MoTaS3Se (space group P3m1) was studied in optB88-vdW, where its density of states within about 0.4 eV of the Fermi level equals 0.385 states/eV per atom.
The point defect O_N (site 5 of 5) in W2Ta4CN5 (space group Pm) (1 in 10) was studied in GGA-PBEsol, where its density of states within about 0.4 eV of the Fermi level equals 0.333 states/eV per atom.
The point defect B_Fe^0 in Fe2B (iron hemiboride) (space group I4/mcm) (24-atom cell) was studied in r²SCAN, where its density of states within about 0.4 eV of the Fermi level equals 0.476 states/eV per atom, its spin polarisation near the Fermi level equals -41.21 %, its net spin moment of the cell equals 32.55 μB and its largest spin moment on one atom equals 2.379 μB.
Within GFN1-xTB (tight binding), W2Nb2S5Se3 (space group P3m1) is found to have a density of states within about 0.4 eV of the Fermi level of 0.527 states/eV per atom.
The point defect Bi_W (site 3 of 3) in W3NbSe8 (space group Pmm2) (1 in 6) was studied in PBE+D3(BJ), where its density of states within about 0.4 eV of the Fermi level equals 0.447 states/eV per atom.
Within SCAN, SnAuAg2 (space group P3m1) (remark: doubtful) is found to have a density of states within about 0.4 eV of the Fermi level of 0.297 states/eV per atom.
Within RPBE, NaCuZn2H6 (space group Fm-3m) is found to have a density of states within about 0.4 eV of the Fermi level of 0.112 states/eV per atom, a shear modulus (Hill average) of 1.93 GPa and a Young's modulus (Hill average) of 5.71 GPa.
Within GGA-PBEsol, a neutral Si vacancy (site 3 of 7) in Si7CGe6 (space group R3m) (42-atom cell) is found to have a density of states within about 0.4 eV of the Fermi level of 0.218 states/eV per atom.
PbSiGe6 (space group Amm2) was studied in r²SCAN, where its density of states within about 0.4 eV of the Fermi level equals 0.068 states/eV per atom and its energy of mixing from SiGe3 and PbGe3 in the Cmcm structure equals 58.75 meV/atom.
Within GGA-PBE, NbMo (space group R-3m) is found to have a density of states within about 0.4 eV of the Fermi level of 0.655 states/eV per atom.
Within GGA-PBEsol, the point defect As_S (next to 1 Nb and 2 Ta) in a sheet of NbTa3S8 (1 in 24) is found to have a density of states within about 0.4 eV of the Fermi level of 0.594 states/eV per atom.
Within r²SCAN+SOC, the point defect Sc_Ta (15-fold site) in Ta2Ti3Si3 (space group Ama2) (25% Sc) is found to have a density of states within about 0.4 eV of the Fermi level of 0.595 states/eV per atom.